According to r2SCAN+U+rVV10, a CdCl2-type NiI2(10-110) slab [R-3m] (I-terminated, with Ni beneath) has a site-projected magnetic moment of the outermost Ni atoms of 1.54 μB.

At the DFT (r2SCAN) level, a CaVO3(01-18) slab [R-3c] (O-terminated, with CaVO beneath) shows a site-projected magnetic moment of the outermost V atoms of 0.33 μB.